Simulation summary

B1 Fe1 Ni1 (Pmma); r2SCAN; unit cell dimension a: 9.610 Å; unit-cell parameter b: 3.007 Å; c: 5.625 Å
Al5 Cu1 Zr2 (Pbam), Hf incorporated on the Zr sublattice, substitution level 1/8; r2SCAN; unit cell dimension a: 5.716 Å; unit-cell parameter b: 11.38 Å; c: 4.061 Å; mean dopant–neighbour distance over the 12 closest atoms: 2.850 Å; ΔV_atom/V_atom: -0.276 %
As2 Co1 La1 Ni1 (Cmme), Si incorporated on the As sublattice (4-fold site), substitution level 1/12; r2SCAN; unit cell dimension a: 5.940 Å; unit-cell parameter b: 5.941 Å; c: 9.445 Å; mean dopant–neighbour distance over the 4 closest atoms: 2.333 Å; ΔV_atom/V_atom: -0.559 %
Pt3 S4 Se4 Sn1 (P-3m1), Cl incorporated on the Se sublattice (next to 3 Pt), doped with 6.25% chlorine; r²SCAN+D3(BJ); unit cell dimension a: 3.655 Å; c: 21.73 Å; mean dopant–neighbour distance over the 3 closest atoms: 2.538 Å; ΔV_atom/V_atom: 0.295 %
O5 Sn1 W1 (C2); r2SCAN; unit cell dimension a: 12.73 Å; unit-cell parameter b: 4.845 Å; c: 5.563 Å
In3 N7 Sc4 (Immm), Si incorporated on the In sublattice (site 2 of 2), substitution level 1/6; r2SCAN; unit cell dimension a: 3.197 Å; unit-cell parameter b: 4.539 Å; c: 22.27 Å; mean dopant–neighbour distance over the 6 closest atoms: 2.031 Å; ΔV_atom/V_atom: -3.145 %
C2 Nb1 Ta1 (P-3m1), O incorporated on the C sublattice (next to 4 Nb and 1 Ta), doped with 25% oxygen; r2SCAN; unit cell dimension a: 3.697 Å; c: 8.806 Å; mean dopant–neighbour distance over the 5 closest atoms: 2.176 Å; ΔV_atom/V_atom: -0.703 %
Bi2OS2 (P4/nmm), Sb substituting for Bi (4-fold site), 12.5% Sb; HSE06+D3; unit cell dimension a: 3.911 Å; c: 13.96 Å; mean dopant–neighbour distance over the 4 closest atoms: 2.193 Å; ΔV_atom/V_atom: -0.887 %
Ag1 O8 P3 (C2/m), Cd incorporated on the Ag sublattice, substitution level 1/4; HSE06; unit cell dimension a: 7.689 Å; unit-cell parameter b: 4.834 Å; c: 8.266 Å; mean dopant–neighbour distance over the 2 closest atoms: 2.320 Å; ΔV_atom/V_atom: 0.278 %
tetragonal AgGaS2; r2SCAN; unit cell dimension a: 5.749 Å; c: 10.40 Å [observed: a = 5.757 Å]
A15 Mo3Ge (Pm-3n), Ni incorporated on the Ge sublattice, doped with 12.5% nickel; r2SCAN; unit cell dimension a: 4.925 Å; mean dopant–neighbour distance over the 12 closest atoms: 2.724 Å; ΔV_atom/V_atom: -0.469 %
Au1 Cs1 I4 O12 (C2), N incorporated on the O sublattice (site 3 of 6), doped with 8.33% nitrogen; HSE06; unit cell dimension a: 14.12 Å; unit-cell parameter b: 6.052 Å; c: 8.432 Å; mean dopant–neighbour distance over the 2 closest atoms: 1.989 Å; ΔV_atom/V_atom: 2.278 %
K2 S3 Ti1 (C2/c), Sc incorporated on the Ti sublattice, substitution level 1/4; r2SCAN; unit cell dimension a: 11.86 Å; unit-cell parameter b: 8.509 Å; c: 6.384 Å; mean dopant–neighbour distance over the 5 closest atoms: 2.499 Å; ΔV_atom/V_atom: 1.068 %
Cd2 Hg4 Mg1 Te7 (P1), Al incorporated on the Hg sublattice (site 2 of 4), substitution level 1/8; r2SCAN; unit cell dimension a: 4.653 Å; unit-cell parameter b: 10.33 Å; c: 11.29 Å; mean dopant–neighbour distance over the 4 closest atoms: 2.664 Å; ΔV_atom/V_atom: -0.230 %
Al4 Fe3 Mn1 (P4/mmm); r2SCAN; unit cell dimension a: 2.862 Å; c: 11.99 Å
MgNiSi (P4/nmm), Cu substituting for Ni, 1 in 8; r2SCAN; unit cell dimension a: 3.868 Å; c: 6.007 Å; mean dopant–neighbour distance over the 4 closest atoms: 2.369 Å; ΔV_atom/V_atom: 0.660 %
MoRuCoSi3 (R3m); r2SCAN; unit cell dimension a: 3.889 Å; c: 39.78 Å
C1 N3 Nb1 W3 (P-6m2), Sb incorporated on the W sublattice, substitution level 1/9; r2SCAN; unit cell dimension a: 5.855 Å; c: 2.893 Å; mean dopant–neighbour distance over the 6 closest atoms: 2.381 Å; ΔV_atom/V_atom: 3.466 %
Al1 Ga2 In1 P4 (Pmm2), Cd incorporated on the In sublattice, substitution level 1/4; r2SCAN; unit cell dimension a: 3.928 Å; unit-cell parameter b: 3.899 Å; c: 11.26 Å; mean dopant–neighbour distance over the 4 closest atoms: 2.533 Å; ΔV_atom/V_atom: -0.227 %
Ag2 Na2 Se4 Th1 (C2/m); r2SCAN; unit cell dimension a: 15.42 Å; unit-cell parameter b: 4.235 Å; c: 7.852 Å
F6 Hf1 Ti1 (Fm-3m), O incorporated on the F sublattice, substitution level 1/24; r2SCAN; unit cell dimension a: 8.148 Å; mean dopant–neighbour distance over the 2 closest atoms: 1.903 Å; ΔV_atom/V_atom: -1.190 %
Cu8 Ga6 Ni1 (R-3); r2SCAN; unit cell dimension a: 6.898 Å; c: 14.92 Å; density ρ: 7.982 g cm⁻³; average distance from each atom to its closest neighbor: 2.466 Å; smallest interatomic separation: 2.463 Å
GaAl3P3Sb (P3m1), In substituting for Ga, 1 in 4; r2SCAN; unit cell dimension a: 3.998 Å; c: 13.20 Å; mean dopant–neighbour distance over the 4 closest atoms: 2.542 Å; ΔV_atom/V_atom: 1.459 %
Al4 Co1 Ir2 Ni1 (C2/m); r2SCAN; unit cell dimension a: 7.451 Å; unit-cell parameter b: 4.021 Å; c: 7.438 Å; density ρ: 10.01 g cm⁻³; average distance from each atom to its closest neighbor: 2.517 Å; mean separation ⟨d⟩ between aluminum and its 8 closest neighbors: 2.548 Å